Within PBE+rVV10L, barium indium niobate (P4/mmm, #123) (remark: doubtful: the gap is so narrow that the bands may be crossed or inverted) is found to have a calculated minimum direct energy gap of 1.469 eV. Within PBE+D3(BJ), NaI (Fm-3m) (at 0.5 GPa) is found to have a calculated minimum direct energy gap of 3.639 eV. Experimentally, NaI (Fm-3m) at ambient pressure has a band gap of 5.9 eV. Within GW (G0W0 from PBE), ordered MoS0.5Te1.5 (P3m1, #156) is found to have a calculated minimum direct energy gap of 0.951 eV. Within PBE, Ta2NbVO10 (Pm, #6) is found to have a calculated minimum direct energy gap of 1.682 eV. ordered Zn0.75Cd0.25Te (P6_3mc, #186) was studied in HSE06@PBE, where its calculated minimum direct energy gap equals 1.983 eV. Within HSE06@PBE, SrPbZr2O6 (Pmm2) (on the lattice of CaPbZr2O6) is found to have a calculated minimum direct energy gap of 4.879 eV. Within r2SCAN, a free-standing 2D crystal of NaScI4 is found to have a calculated minimum direct energy gap of 1.891 eV. Cs2Pb2Cl5Br (Cmmm, #65) (+4.5% shear strain between [010] and [100]) was studied in PW91, where its calculated minimum direct energy gap equals 1.878 eV. Within TPSS, yttrium niobate (P2_1, #4) (-3% biaxial strain in the (001) plane, other dimensions held) is found to have a calculated minimum direct energy gap of 2.603 eV. Measurements on unstrained YNbO4 (C2/c) find a band gap of 4.1 eV. Within HSE06@PBE, Ba2HfPbO6 (P4/mmm) (+1.5% biaxial strain in the (001) plane) is found to have a calculated minimum direct energy gap of 2.179 eV. Within r2SCAN, InGa2As3 (P3m1) is found to have a calculated minimum direct energy gap of 0.292 eV. Pb3HfTi2O9 (P-3m1) was studied in HSEsol, where its calculated minimum direct energy gap equals 3.496 eV.